Formula & System & Method & Result \\
\hline
acid-hydrolysis transition state for the Ta-O bond of TaO(OH)2-OTaO(OH)2 (Ta2O5 cluster) with H3O⁺ in water & 6 further explicit waters, etchant at 1 mol/L, hydrolysis; at this point: Ta-O breaks & ωB97M-V/SMD//B3LYP-D4 & Wiberg bond index of the Ta–O bond to the leaving group 0.05 \\
second transition state for Ta–O bond cleavage in TaO(OH)2-OTaO(OH)2 (Ta2O5 cluster model) by H3PO4 in aqueous solution & 3 further explicit waters, etchant at 1 mol/L, a path on which the metal first binds the new group; at this point: H transfer & ωB97M-V/SMD//B3LYP-D4 & Wiberg bond index of the Ta–O bond to the leaving group 0.63; q_IAO(central Ta) 2.01 e; partial charge on the leaving oxygen from intrinsic atomic orbital analysis -0.84 e \\